According to r²SCAN, CrNbO$_{3}$ (R$\bar{3}$c) has a volume of 11.6 Å³/atom.

At the r²SCAN level, Na4CdAs2 (R-3m) (-1.2% biaxial strain in the (0001) plane) shows a volume of 27.7 Å³/atom.

At the HSE12s level, ordered Ba$_{0.75}$Sr$_{0.25}$Mg (P4/mmm) ([001] axis strained by +3%, remaining dimensions unchanged) shows a calculated band gap of 0.00 eV.

At the HLE17 level, OsTlI6 (R-3m) shows a net magnetic moment of 0.00 μB/atom.

According to B3PW91, Cl$_{6}$In$_{2}$KLa (R3) has a volume of 37.0 Å³/atom.

At the GGA-PBEsol level, Au$_{2}$CCoMg (P4/mmm) shows a density of states within about 0.2 eV of the Fermi level of 0.621 states/eV per atom, a spin polarisation near the Fermi level of -34.99 %, a shear modulus (Hill average) of 32.40 GPa, a Young's modulus (Hill average) of 90.71 GPa, an elastic constant C11 of 249.0 GPa and an elastic constant C12 of 97.75 GPa.

According to PBEsol0, ordered AlP$_{0.25}$Sb$_{0.75}$ (R3m) has a calculated band gap of 1.52 eV.

At the HSE level, LuMg$_{5}$ (P4/mmm) (remark: doubtful: it includes the strain energy of another functional's geometry) shows a formation energy of -0.03 eV/atom.

According to vdW-DF2, FeNi$_{2}$O$_{6}$Rh (R3) (R3 ordering, 50% unlike pairs) has a calculated band gap of 0.00 eV.

According to GGA-PBEsol, NaPbLaBr6 (P3) has a mean electron effective mass of 1.57 m_e.

At the r2SCAN+rVV10 level, ordered Hf$_{0.25}$Zr$_{0.75}$S$_{0.25}$Te$_{1.75}$ (P3m1) shows a calculated band gap of 0.00 eV.

According to HSE, AsB$_{3}$InP$_{3}$ (Cm) (P = 4 GPa) (remark: doubtful) has a calculated band gap of 0.46 eV.